{"compound": "Hf15RhSi16", "space_group": "Cm", "system": "dilute Rh solute", "method": "r2SCAN", "remark": "with the Rh on Si", "heat of solution of the dopant [eV]": -0.56, "heat of solution of the dopant at saturation [eV]": 1.08, "change of volume by one atom of the dopant [Å³]": 5.9, "binding energy of the dopant with a vacancy [eV]": -0.43}
{"compound": "Ti7Al24Sb", "space_group": "P4/mmm", "system": "isolated Sb solute atom", "method": "r2SCAN", "heat of solution of the dopant [eV]": 0.03, "heat of solution of the dopant at saturation [eV]": 0.32, "change of volume by one atom of the dopant [Å³]": 6.3}